DFT results

Σ59 (553)[1-10] symmetric tilt grain boundary in rock-salt MgO
functional: HSE06
remark: not checked against measurements
grain boundary energy: 2.344 J/m²

wet-etch step in which aqueous HF₂⁻ breaks the Si-O bond of the SiO₂ cluster model SiF₃-OSi(OSiH₃)₃, microsolvated by 3 extra waters, 1 mol/L etchant, associative route
functional: ωB97M-V/C-PCM//B3LYP-D4
remark: this method missed its lab check; in ωB97M-V/SMD it lies below a neighboring minimum, so is no barrier from that side
Gibbs energy of the third transition state relative to the separated reactants (H transfer, 25 °C): -38.2 kJ/mol

OH-terminated amorphous HfO₂ (6.7 OH nm⁻²), reaction O-H* + HfCp2Me2 → O-Hf(C5H5)Me2* + CpH (HfCp2Me2 = bis(cyclopentadienyl)dimethylhafnium), in-plane cell area 1.19 nm², pressure of the gas 10 Pa
functional: transition-state theory on HSE06-D3(BJ)//r2SCAN+rVV10
remark: r2SCAN+rVV10 missed its lab check on sticking probabilities; one patch of a glass that a learned potential made; with estimated vibrations
log10 of the rate constant of the reaction from the adsorbed state in s⁻¹ (250 °C): -1.8

sublimation 1/4 Cu4(C6H15SSi)4(s) → CuC6H15SSi(g) (C6H15SSi has SMILES CC(C)(C)[Si](C)(C)[S-]), molecular crystal, space group P-1, Z = 2 in the primitive cell
functional: r2SCAN+rVV10//rev-vdW-DF2
remark: the same calculation in rev-vdW-DF2 missed its lab check on differences between like compounds
static sublimation energy (no vibrations): 274.0 kJ/mol
sublimation enthalpy at 298 K (estimated as the static energy minus 2RT): 269.1 kJ/mol